crystal; space group; case; theory; remark; result
Al4 Fe1 Mn1 (101) surface; #123; thickness t = 5.6 Å; r2SCAN; doubtful: it includes the strain energy of another functional's geometry; surface energy per unit area 1.91 J/m²
Au1 Fr1 Se1; #63; -; r2SCAN; -; ΔHf -0.85 eV atom⁻¹
C1 Si1; #156; Ru_Si (site 5 of 5), substituted fraction x = 1/20; PET-OMat-S+D3(BJ) (machine-learned potential); -; substitution energy 4.24 eV
Al1 B3 Ga2 N6; #157; -; PBEsol; -; effective mass of electrons 0.57 mₑ
Ir1 La4 Ru1 (100) surface; #65; thickness t = 14.1 Å; WC; -; DOS near EF (about ±0.2 eV) 0.660 states/eV per atom
Cu1 Ga1 Te2; #43; -; r2SCAN; -; effective mass of electrons 0.07 mₑ
AcHO2; P21/m; -; PBEsol; -; θD from elastic constants 288.0 K
Fe1 Pt2 (001) surface; #141; thickness t = 11.5 Å; r2SCAN; -; "DOS near EF (about ±0.2 eV) 0.735 states/eV per atom; max. atomic spin moment ms 3.603 Bohr magnetons"
Co2Al3; R-3m; -; PBEsol; -; "DOS near EF (about ±0.2 eV) 0.702 states/eV per atom; electron spin polarization in an energy window around EF -13.92 %; G_VRH 66.80 GPa; isotropic Young's modulus in the Voigt–Reuss–Hill (VRH) scheme 172.5 GPa; single-crystal elastic constant C11 222.1 GPa; single-crystal elastic constant C12 96.36 GPa"
Al1 Au2 In1 Ti2; #38; -; SevenNet-0 (machine-learned potential); -; B0 141 GPa
Ag6 Sn2 Zn1; #71; -; HSE03; -; DOS near EF (about ±0.4 eV) 0.298 states/eV per atom
In1 N8 Sc5 Y2; #160; neutral v_Y (site 2 of 2), 48-atom supercell, elemental reference states; PET-OMat-S (machine-learned potential); -; defect formation energy 7.83 eV
Al4 C4 Ta7 Zr1; #8; -; SevenNet-0 (machine-learned potential); -; "G_VRH 53.46 GPa; isotropic Young's modulus in the Voigt–Reuss–Hill (VRH) scheme 144.1 GPa; highest zone-center phonon frequency of the computed cell 619.2 cm-1; enthalpy of mixing ΔH_mix from the P63/mmc end members Ta₂AlC and Zr₂AlC 0.509 meV atom⁻¹; Poisson's ratio (Voigt–Reuss–Hill average) 0.347; speed of sound (longitudinal, polycrystalline) 4.653 km s⁻¹"
Co1 Ir1 Ta4; #124; -; HSE06; -; computed band gap 0.00 eV
trigonal Na₃InCl₆ (0001) surface; -; thickness t = 12.4 Å; HSE12s; -; electron affinity (EA) 3.91 eV
Ge4 La3 Pt2 (010) surface; #12; thickness t = 6.5 Å; r2SCAN; -; "mean NN distance 2.654 Å; film thickness measured between the outermost atomic centers 4.637 Å; smallest interatomic separation 2.391 Å"
chalcopyrite ZnSnP2; I-42d; Ru substituting for Zn, 1 in 8; r2SCAN; -; "lattice parameter a 5.668 Å; lattice parameter c 11.21 Å; average bond length at the dopant site (4 nearest neighbors) 2.246 Å; relative change in mean atomic volume -0.252 %"
B2 ScCo; -; -; PBEsol; -; net magnetic moment μ 0.05 μ_B/atom
Ge6 Nb2 W1; #21; -; r²SCAN+SOC; -; computed band gap 0.00 eV
Al1 Ca2 Ga3 Zn4; #21; In_Ga (5-fold site), substituted fraction x = 1/9; HSE06; -; substitution energy 0.37 eV
In1 Ni3 Pd3 Sn1; #6; -; r2SCAN; -; DOS near EF (about ±0.4 eV) 0.908 states/eV per atom
Rb1 Sb1 (100) surface; #19; thickness t = 10.8 Å; vdW-DF-cx; -; E_vac − E_VBM 2.62 eV
ordered SnS₁.₅Te₀.₅; #156; neutral v_Te, 24-atom supercell, elemental reference states; SCAN; doubtful: it includes the strain energy of another functional's geometry; defect formation energy 0.26 eV
Co6 Mo1 Ti1; #123; neutral Mo_Ti, calculated in a cell of 32 atoms; PBEsol; -; DOS near EF (about ±0.4 eV) 0.978 states/eV per atom